First-principles data

1. Ru(0001) slab with an ordered (2×2) overlayer of O adatoms in threefold hcp positions (¼ monolayer), C atom (bonded to H and 2 C) of intact adsorbed Pt(MeCp)Me3, coverage = 0.99/nm2: PBEsol ΔSCF on r²SCAN+rVV10 geometries (remark: not checked against measurements; partly dissociated, with a bond stretched by over 18%) core-level C 1s binding-energy shift (relative to C bonded to H, 2 C and Pt in gaseous Pt(MeCp)Me3, 1.43, 1.43 and 2.33 Å from its heavy neighbours, after adding the adsorbate-free surface's work function) -1.42 eV